Calculated properties

## orthorhombic MgCuAgI₄ (Ama2)
vdW-DF-cx results
calculated band-gap energy: 1.84 eV

## hexagonal BaAs (P-6m2)
HSE06 results
calculated band-gap energy: 0.86 eV

## tetragonal CdCuZn₂Se₄ (I-42m), fixed MgCuZn₂Se₄ cell
LDA results
calculated band-gap energy: 0.00 eV

## chalcopyrite copper aluminum telluride, biaxial ε∥ = +3%, (001) plane
BLYP results
calculated band-gap energy: 1.14 eV
experimental value: unstrained CuAlTe2 (I-42d): band gap 2.06 eV (approximate)